| compound | system | functional | result |
|---|---|---|---|
| third transition state in the aqueous cleavage of the Si-N bond of Si(OSiH3)(NH2)2-NHSiH3 (a cluster model of silicon oxynitride) by HF | 3 further explicit waters, etchant at 1 mol/L, associative path; at this point: H transfer | B3LYP-D4/C-PCM | Si-N distance (bond to the leaving group) 1.896 Å; magnitude of the imaginary frequency 440 cm-1 |
| the second intermediate in the aqueous cleavage of the Si-N bond of SiF3-NHSiH3 (a cluster model of silicon nitride) by HF | 3 further explicit waters, etchant at 1 mol/L, associative path; at this point: adduct | B3LYP-D4/C-PCM | Si-N distance (bond to the leaving group) 1.910 Å |
| the first transition state in the aqueous cleavage of the Si-N bond of Si(NH2)2F-NHSiH3 (a cluster model of silicon nitride) by acid hydrolysis with H3O⁺ | 2 further explicit waters, etchant at 1 mol/L, associative path; at this point: Si-O forms | B3LYP-D4/C-PCM | Si-N distance (bond to the leaving group) 1.687 Å; magnitude of the imaginary frequency 75 cm-1; Si-O distance (forming bond) 2.909 Å; angle between the forming bond and the bond to the leaving group 76 degrees |
| second intermediate in the aqueous cleavage of the Si-N bond of Si(NHSiH3)(OSiH3)(OH)-NHSiH3 (a cluster model of silicon oxynitride) by OH⁻ | 3 further explicit waters, etchant at 1 mol/L, associative path; at this point: adduct | B3LYP-D4/C-PCM | Si-N distance (bond to the leaving group) 2.122 Å |